{"formula": "Ga2O3 with an amorphous structure", "case": "O atom (bonded to 3 Ga; 3.17 Å from the defect) at an O vacancy (charge 0; the missing O was bonded to 2 Ga; nearest metals Ga at 1.4 Å, Ga at 1.6 Å, Ga at 2.7 Å, Ga at 3.6 Å and Ga at 3.6 Å)", "xc": "LAK on r²SCAN geometries", "remark": "such values missed their lab check; a learned potential made the glass", "¹⁷O quadrupolar coupling constant C_Q [MHz]": 4.53}
{"formula": "amorphous In-Zn-O with In:Zn = 1:2", "case": "O atom (bonded to 2 In and 2 Zn at 2.02 to 2.33 Å), quenched structure 3, no defects", "xc": "HSE06 on r²SCAN geometries", "remark": "such values missed their lab check; a learned potential made the glass", "¹⁷O quadrupolar coupling constant C_Q [MHz]": 1.59}